Computed values

crystal	space group	system	theory	remark	result
ordered Ge0.5Si0.5O2	#113	(001) in-plane biaxial strain of +1.6%, no out-of-plane cell relaxation	r²SCAN	-	directional harmonic mean hole mass ⟨1/mh*⟩⁻¹ 1.344 m₀; energy difference ΔE with respect to the unstrained lattice 6.733 meV/atom; mean in-plane stress (negative in compression) 8.236 GPa
C12H4Cl4S4	P21/c	-	rVV10	doubtful	directional harmonic mean hole mass ⟨1/mh*⟩⁻¹ 5.428 m₀
BaCu2O4	#88	-	r²SCAN	doubtful	directional harmonic mean hole mass ⟨1/mh*⟩⁻¹ 4.342 m₀
LiLa2FeO6	#148	-	PBEsol	not the ground state	directional harmonic mean hole mass ⟨1/mh*⟩⁻¹ 1.272 m₀; largest on-site spin moment 2.230 μ_B
Li6PO5I	#216	-	MS0	doubtful	directional harmonic mean hole mass ⟨1/mh*⟩⁻¹ 3.362 m₀
C2H18HgN2O12S2	P-1	at 1 GPa	TASK	-	directional harmonic mean hole mass ⟨1/mh*⟩⁻¹ 3.358 m₀
C2H4N2O2	P21/c	at 1.5 GPa	r2SCAN+D3(BJ)	doubtful	directional harmonic mean hole mass ⟨1/mh*⟩⁻¹ 2.510 m₀
TaVO5	#26	(001) in-plane biaxial strain of +1.5%	PBEsol	doubtful	directional harmonic mean hole mass ⟨1/mh*⟩⁻¹ 5.983 m₀
Pb2CdBr6	#162	-	rev-vdW-DF2	-	directional harmonic mean hole mass ⟨1/mh*⟩⁻¹ 0.785 m₀
C2H14F4O5SZr	P-1	-	rVV10	doubtful	directional harmonic mean hole mass ⟨1/mh*⟩⁻¹ 7.132 m₀
CaS2 (calcium disulphide)	#205	-	vdW-DF-C09	-	directional harmonic mean hole mass ⟨1/mh*⟩⁻¹ 0.961 m₀; Voigt–Reuss–Hill shear modulus 14.34 GPa; E_VRH 39.33 GPa; energy difference ΔE with respect to the Pna21 phase 26.30 meV/atom; Poisson's ratio from the Hill-averaged bulk and shear moduli 0.371
Sn2TiS2Se4	P-3m1	-	r2SCAN+rVV10	-	directional harmonic mean hole mass ⟨1/mh*⟩⁻¹ 0.481 m₀
C4H3BrN2	#14	pressure: 1 GPa	LDA	-	directional harmonic mean hole mass ⟨1/mh*⟩⁻¹ 1.503 m₀
ordered AlAs0.8Sb0.2	#82	under uniaxial strain of +2.25% in the [001] direction	vdW-DF2	-	directional harmonic mean hole mass ⟨1/mh*⟩⁻¹ 0.159 m₀; energy difference ΔE with respect to the unstrained lattice 2.689 meV/atom; uniaxial stress (tension positive) 1.525 GPa
sanmartinite (zinc tungsten oxide)	-	pressure: 10 GPa	r²SCAN	doubtful	directional harmonic mean hole mass ⟨1/mh*⟩⁻¹ 1.689 m₀
Li2PtF6 (lithium hexafluoroplatinate(IV))	#225	-	OFR2	doubtful	directional harmonic mean hole mass ⟨1/mh*⟩⁻¹ 2.928 m₀